First-principles data

| Crystal | Symmetry | System | Theory | Remark | Maximum zone-center phonon frequency (no LO-TO splitting) [cm-1] |
|---|---|---|---|---|---|
| ordered Ge0.5Si0.5C | P-4m2, no. 115 | - | DFT (r2SCAN) | without LO-TO splitting | 795 |
| ordered Mg0.5Zn0.25Cd0.25Te | Pm, no. 6 | - | DFT-PBEsol | without LO-TO splitting | 260 |
| Mg3HgTe4 | P-43m | at 2 GPa | PET-OMat-S (machine-learned potential) | without LO-TO splitting | 272 |
| BiSb3S6 | Cm, no. 8 | at 1.5 gigapascals | rVV10 | without LO-TO splitting | 279 |